Simulation summary

Q: What does PBEsol ΔSCF on HSE06 geometries give for an O atom (bonded to 1 Al at 1.80 Å, 1 Ga at 1.90 Å and 2 Zn at 2.01 to 2.19 Å; 2.6 Å from the defect's centre; 0.4 Å into the amorphous Al2O3 from the interface) at an O vacancy with added N (charge +2; spin moment 1 μB; 0.6 Å into the amorphous InGaZn4O7 from the interface) in a stack of a-Al<sub>2</sub>O<sub>3</sub> on a-InGaZn<sub>4</sub>O<sub>7</sub> (remark: atoms' shifts narrowly missed their lab check; one small model of the interface; includes a wider rearrangement of the stack)?
A: The O 1s binding-energy shift excluding final-state screening, vs. the same atom with no defect is 0.04 eV and the final-state term of ΔE<sub>B</sub>(O 1s) relative to the same atom in the defect-free model is 0.07 eV.

Task: estimate the r2SCAN result for the Sc–Si complex (Sc<sub>Zr</sub>–Si<sub>Zr</sub>) in baddeleyite (ZrO<sub>2</sub>) (charge -1, C1 symmetry, local vibrational mode: the highest of 3) (remark: its lab check passed, but had no case like this).
Answer: Δω<sub>harm</sub> (²⁸Si→³⁰Si at defect Si) -10.5 cm-1 and ¹⁶O → ¹⁸O isotope shift of the harmonic frequency for an O atom 1.64 Å from the defect Si atom -12.3 cm-1

Q: What does HISS give for a missing O atom in zircon-type ZrSiO<sub>4</sub> (net spin 1 μB at charge +1 and 0 μB at charge 0) (remark: one charge is never the lowest (negative U); such values missed their lab check)?
A: The E(q = +1, R<sub>eq</sub> of q = 0) − E(q = +1, R<sub>eq</sub> of q = +1) is 1.50 eV, the dimensionless Huang–Rhys coupling constant S for the defect relaxing in charge state +1 from its charge 0 geometry is 35, the ħω_eff, charge state q = +1, along the +1/0 configuration coordinate is 38 meV, the E(q = 0, R<sub>eq</sub> of q = +1) − E(q = 0, R<sub>eq</sub> of q = 0) is 1.46 eV, the dimensionless Huang–Rhys coupling constant S for the defect relaxing in charge state 0 from its charge +1 geometry is 32 and the ħω_eff, charge state q = 0, along the +1/0 configuration coordinate is 40 meV.

Task: estimate the HSE06 on r²SCAN geometries result for a Ga atom (neighbours O at 1.82, 1.84, 1.87 and 1.93 Å; nearest metal Ga at 3.03 Å; 3.8 Å from the defect) at an O vacancy holding one H (charge 0; as H on metal; the missing O was bonded to 3 Ga; nearest metals Ga at 1.8 Å, Ga at 1.9 Å, Ga at 2.5 Å, Ga at 3.0 Å and Zn at 3.0 Å) in amorphous ternary oxide containing gallium and zinc in a mole ratio of 5 to 1 (remark: not checked against measurements; a learned potential made the glass; this method's Ga and In couplings were 30 to 70% too small in two measured radicals; the isotropic part lacks core polarization; this form is never the stable one in HSE06).
Answer: ⁶⁹Ga Fermi-contact hyperfine constant -29.5 MHz, smallest-magnitude principal value of the ⁶⁹Ga hyperfine tensor -26.9 MHz, gallium-69 principal hyperfine parameter A of intermediate magnitude -30.3 MHz and ⁶⁹Ga HFC tensor principal value of greatest magnitude -31.2 MHz

Q: What does rev-vdW-DF2 give for Si2H6 adsorbed on Si-terminated Mo3Si(110) precovered with 17.7 F per nm² (1.35 nm² cell) (remark: the surface itself rearranges; it may split as it lands)?
A: The r(Si–H) within the adsorbate is 1.49 angstrom and the d(Si–Si) in the adsorbate is 2.35 angstrom.

Q: What does r2SCAN give for a Zn atom (neighbours O at 1.94, 1.97 and 2.01 Å; H at 1.63 Å; nearest metal Zn at 2.86 Å; 1.63 Å from the defect) at an O vacancy holding two H (charge 0; as two H on metals; the missing O was bonded to 2 In and 2 Zn; nearest metals Zn at 2.1 Å, Zn at 2.1 Å, In at 2.2 Å, In at 2.8 Å and Zn at 3.2 Å) in amorphous ternary oxide containing indium and zinc in a mole ratio of 1 to 5 (remark: not checked against measurements; a learned potential made the glass; with the core hole its sign may differ)?
A: The initial-state Zn 1s core-level shift (CLS) from the mean Zn binding energy in the defect-free film is 0.36 eV and the initial-state Zn 1s core-level binding energy shift relative to the same atom in the defect-free structure is 0.53 eV.

Q: What does r2SCAN give for the B–vacancy complex (B<sub>Al</sub>–v<sub>N</sub>) in wurtzite AlN (charge -1, C1 symmetry, atom: the defect's B, with 2 N and 2 Al as neighbours)?
A: The highest local vibrational mode (LVM) frequency with only this atom allowed to move is 705 cm-1, the Einstein wavenumber along the intermediate principal axis (all other atoms fixed) is 693 cm-1 and the Einstein wavenumber along the softest principal axis (all other atoms fixed) is 518 cm-1.

Task: estimate the DD-r²SCAN result for F on O's site next to In on Hf's site in monoclinic HfO2 (P21/c) (on the O site with 3 Hf neighbours at a mean 2.08 Å, net spin 1 μB at charge +1 and 0 μB at charge 0) (remark: from an extrapolated curve; such values missed their lab check).
Answer: E(q = +1, R<sub>eq</sub> of q = 0) − E(q = +1, R<sub>eq</sub> of q = +1) 1.14 eV and dimensionless Huang–Rhys coupling constant S for the defect relaxing in charge state +1 from its charge 0 geometry 35